Crystal  Case  Theory  q_ads (Bader) [e]  Adsorption-induced work function change [eV]  Highest harmonic vibrational frequency of the adsorbate [cm⁻¹]
HI on Ru(0001) with 1.3 cod nm⁻² preadsorbed  1.59 nm² cell, cod: 1,5-cyclooctadiene  rev-vdW-DF2  -0.03  -0.13  1305